First-principles data

LaScAu (Pnma) / r²SCAN / magnetic moment per atom: 0.00 μB/atom
C15 LaRu2 (Fd-3m) / LDA / magnetic moment per atom: 0.00 μB/atom
ThCr2Si2-type TbIr2Si2 / r²SCAN (remark: 4f moments left out) / magnetic moment per atom: 0.00 μB/atom
SnCl2F2 (I4/mmm) / rev-vdW-DF2 / magnetic moment per atom: 0.00 μB/atom